Compound	System	Method	Remark	Result
free-standing TiO₂(110) thin film (rutile, P42/mnm, 4 cation layers)	2×1 cell, with 1 × (O replaced by 2 F) on each face per 38 Å² cell	one-shot HSE06 on r2SCAN+rVV10 orbitals and geometries	not checked against measurements; one-shot gaps come out too wide in this compound; the k-mesh can miss a band edge	mean electron affinity of the two faces 4.91 eV; computed band-gap energy (counting any surface states) 4.09 eV
freestanding (101)-oriented nonpolar Pbcn HfO₂ thin film with a thickness of 8 cation layers	indexed on a 4.9 × 5.7 × 5.2 Å cell, bare	HSE06 on r2SCAN+rVV10 geometries	not checked against measurements; the k-mesh can miss a band edge	mean electron affinity χ of the two faces, referenced to the bulk conduction band minimum 1.44 eV
a free-standing (001) film of 6 cation layers cut from tetragonal (P42/nmc) ZrO2	indexed on a 3.6 × 3.6 × 5.2 Å cell, at +3% biaxial strain, bare, held to its symmetry	r2SCAN+rVV10	not checked against measurements; keeps its phase only while its symmetry is held; the k-mesh can miss a band edge	mean electron affinity χ of the two faces, referenced to the bulk conduction band minimum 3.72 eV
unsupported 6-cation-layer Hf₀.₅Zr₀.₅O₂ (100) slab cleaved from the monoclinic P21/c phase	Hf and Zr in alternate planes, with 2 NH3 taken up on each face per 27 Å² cell	one-shot HSE06 on r2SCAN+rVV10 orbitals and geometries	not checked against measurements; the lowest empty level may be a vacuum state; sensitive to the arrangement of H; the k-mesh can miss a band edge	mean electron affinity of the two faces 0.56 eV; computed band-gap energy (counting any surface states) 4.69 eV